Calculated properties

Hf2N2S in Immm, #71, Hf-site Nb, defect formation energy minimized over growth conditions by r2SCAN with HSE06 band edges (remark: further charges may be stable) => formation energy ΔE_f with the Fermi level at the center of the bandgap 0.57 eV
BaSr3Ca3 intermetallic in R-3, #148 by r²SCAN => N(E_F) 0.44 per eV per atom
Fe4Rh15Ir in P4/mmm by r²SCAN => V_zz(Ir) -2.95 ×10²¹ V/m², asymmetry parameter of the electric field gradient at Ir 0.00, magnitude of the Ir quadrupole coupling constant 58.3 MHz, highest zero-field quadrupole resonance frequency of the Ir nuclei 29.1 MHz
Nb3MnRu4 intermetallic in Pmmm, #47 by r2SCAN+SOC => magnetic anisotropy constant K 0.19 MJ/m³, magnetic anisotropy energy (MAE) 0.15 meV per magnetic atom
AgHg2BS4 in Pmn21, #31 by r²SCAN => V_zz(Hg) -14.6 ×10²¹ V/m², asymmetry parameter of the electric field gradient at Hg 1, magnitude of the Hg quadrupole coupling constant 136 MHz, highest zero-field quadrupole resonance frequency of the Hg nuclei 78.7 MHz
Bi (0001)/RuB2 (110) (ruthenium diboride structure) by r2SCAN+rVV10 => min(W_sep, 2γ_metal) 0.70 J/m2
Cs2BiF6 (cesium bismuth fluoride) in Fm-3m, #225 by r2SCAN shifted to the HSE06 gap => direct absorption onset at α = 1 μm⁻¹ 1.66 eV, theoretical absorption onset energy minus bandgap 0.17 eV, direct absorption onset at α = 10 μm⁻¹ 1.66 eV
La2CrNi3As4 in P-4m2 by r2SCAN+SOC => La orbital moment for magnetization along the c axis -0.005 μ_B, Cr orbital moment for magnetization along the c axis -0.016 μ_B, orbital magnetic moment of lanthanum with spins along the a axis -0.004 μ_B, orbital magnetic moment of chromium with spins along the a axis -0.013 μ_B
VCrGeC in P-3m1 by r2SCAN+SOC => Cr orbital moment for magnetization along the c axis -0.011 μ_B, orbital magnetic moment of chromium with spins along the a axis -0.009 μ_B
Ca3Rh(CN)3 in P63/m, #176, at T = 300 K by r²SCAN => lattice thermal conductivity 2.3 W/(m K), monoisotopic lattice thermal conductivity 2.3 W/(m K), polycrystalline lattice thermal conductivity (100 nm grain size) 1.8 W/(m K), lattice contribution to the thermal diffusivity 1.2 mm²/s, anharmonic phonon linewidth as a percentage of phonon frequency (weighted by heat capacity) 2.9
Zr2Mn3Al in C2/m by r²SCAN => universal anisotropy index A^U 0.07
SrAuZn2Ga intermetallic in Imm2, #44 by r²SCAN => asymmetry parameter of the electric field gradient at Sr 0.06, V_zz(Au) 9.38 ×10²¹ V/m², asymmetry parameter of the electric field gradient at Au 0.93
Pd2PtSb4 in C2/m by r²SCAN => V_zz(Pt) -3.71 ×10²¹ V/m², asymmetry parameter of the electric field gradient at Pt 0.82
film of orthorhombic NiGe (101) on orthorhombic PbCl2 (001) by r2SCAN+rVV10 with HSE06 band edges (remark: this method failed a lab check: a barrier's change between two metals on one substrate) => Schottky barrier height for electrons 0.80 eV
InSnVF6 in P1 by r2SCAN+U+rVV10 => root-mean-square displacement of In along one axis at 0 K 0.051 Å, root-mean-square displacement of Sn along one axis at 0 K 0.045 Å, root-mean-square displacement of V along one axis at 0 K 0.046 Å, root-mean-square displacement of F along one axis at 0 K 0.072 Å
Sc8Ni2Pt in C2/m by r²SCAN => V_zz(Pt) 8.80 ×10²¹ V/m², asymmetry parameter of the electric field gradient at Pt 0.81